TASK on r2SCAN geometries run on Tl-substituted Si3Ge (P-4m2, 2.08% of Si atoms replaced, dopant density 7.5×10²⁰ cm⁻³), ordered alloy, periodic neutral dopants, site beside 2 Si and 2 Ge, undoped r2SCAN lattice, site symmetry mm2, no SOC (remark: not checked against measurements; another form is close in energy, and other methods may prefer it) finished: unfolded spectral weight at the Fermi level = 66 %, relative Tl weight in the band's Fermi-surface states = 9.8 %, Fermi-surface band character from the original atom on the dopant site, before substitution = 1.4 %
HSE06 on r2SCAN geometries run on As-site-doped AlAs (F-43m) with 6.8×10²⁰ Ge atoms per cm³ (3.12% of that sublattice), periodically repeated neutral dopants, lattice constants fixed at the undoped r2SCAN values, no SOC (remark: not checked against measurements) finished: unfolded spectral weight at the Fermi level = 68 %, relative Ge weight in the band's Fermi-surface states = 16 %, Fermi-surface band character from the original atom on the dopant site, before substitution = 2.6 %